Li5NbO4 (P-1, no. 2) by r2SCAN → net moment 0.0 μB/atom
Ti2FeCoSi (Cm, no. 8) by r2SCAN → net moment 0.2 μB/atom
BaMo2O6 (Cmce, no. 64) by r2SCAN → net moment 0.0 μB/atom
V2(SO4)3 (R-3, no. 148) by r2SCAN+U → net moment 0.2 μB/atom